Compound  Space group  Case  Theory  Remark  Result
α-cristobalite SiO2(101) with 4.9 single silanols per nm²  -  O atom (in CoHO2; bonded to O and Co; accepting an H bond from O) of the adsorbed product of the step O-Co(C5H5)* + H2O2 → O-Co(OOH)* + CpH (earlier: CoCp2 binds at O-H and loses Cp as CpH), coverage 0.61 per nm²  r²SCAN+rVV10  the product may have lower forms  internuclear distance of the oxygen-oxygen bond 1.47 angstrom; d_O-Co 1.81 angstrom; r(H···A) as hydrogen-bond acceptor from O–H 1.69 angstrom; height z (z = 0 at the top heavy atom of the adsorbate-free surface) 1.3 angstrom
monoclinic ZrO2  -  F_O–Nb_Zr center, charge 0, spin 1, on the O site with 3 Zr at a mean 2.09 Å, about C1 symmetry, nucleus: Zr with 7 O at 2.06 to 2.27 Å, 3.38 Å from the atom with the most spin  HSE06  not checked against measurements  C_Q(⁹¹Zr) -22.5 MHz; quadrupolar asymmetry parameter η_Q 0.36
HfO2  Pca2_1, No. 29  Al_Hf–Ta_Hf center, energetically preferred configuration in each charge state  r2SCAN  the supercell may bias an open shell's anisotropy; not checked against measurements  lowest eigenvalue of the elastic dipole tensor in charge state +1, with the Fermi level at the VBM (positive for lattice expansion) -12.6 eV; elastic dipole P_mid (intermediate eigenvalue, positive for outward expansion of the crystal), charge +1, E_F = VBM -9.7 eV; maximum eigenvalue of the elastic dipole tensor P_ij for q = +1 and E_F = E_VBM (positive = expansive) -2.8 eV
corundum (Al2O3)  -  Ge_Al–N_O center, charge +1, spin 1/2, about C1 symmetry, nucleus: Al with 5 O at 1.86 to 1.98 Å and 1 N at 1.92 Å, 1.92 Å from the atom with the most spin  r²SCAN on HSE06 geometries  the isotropic part lacks core polarization  isotropic hyperfine parameter a for ²⁷Al -22.5 MHz; axial part b of the aluminum-27 hyperfine interaction (A∥ = A_iso + 2b) 0.92 MHz
hexagonal La2O3  P-3m1  C on La's site, net spin 3 μB at charge +4 and 2 μB at charge +3, in a metastable form at charge +3  HSE06 + one-dimensional multiphonon theory  it has rearranged away from the named sites; the same atoms are lower as another defect; the spin is unsure; the host also self-traps holes; the repulsion is overstated; such values missed their lab check badly, and real capture can be far faster  direct MPE hole capture cross section at 300 K (initial charge +3) 1.5e-21 cm²; direct MPE hole capture cross section at 150 K (initial charge +3) 8.4e-24 cm²; direct MPE hole capture cross section at 450 K (initial charge +3) 1.7e-20 cm²; direct multiphonon rate coefficient for hole capture at T = 300 K into the defect with initial charge q = +3 1.2e-14 cm³/s; apparent activation energy E_σ for hole capture at charge +3, from the cross-section near 300 K 0.17 eV
F_Se in free-standing monolayer 2H-WSe2 under 2% biaxial tensile strain  -  -  HSE06  not checked against measurements  formation enthalpy of the neutral defect with respect to F2(g) and Se(s) -0.04 eV
β-Ga2O3  C2/m  Li on Ga's site next to Ti on Ga's site, charge +2, spin 3/2, on the Ga site with 4 O at a mean 1.84 Å and the Ga site with 6 O at a mean 2.00 Å, about Cs symmetry  PBEsol on HSE06 geometries  the ground state is unsure  total net spin on gallium atoms -0.05 electrons; total net spin on lithium atoms -0.01 electrons; total net spin on oxygen atoms 3.06 electrons; total net spin on titanium atoms 0.00 electrons
bare GaAs(110)  -  surface Ga atom (bonded to 3 As, and to As of the adsorbate; 0.5 Å below the adsorbate-free surface's top heavy atom) beside intact adsorbed AsH3, coverage 0.74 per nm²  HSE06 ΔSCF on r²SCAN+rVV10 geometries  its lab check passed, but had no case like this; its calibration, in a metal, may not carry over  Ga 2p3/2 BE (vs. E_vac of the adsorbate-free surface, one-point calibration to experiment) 1122.01 eV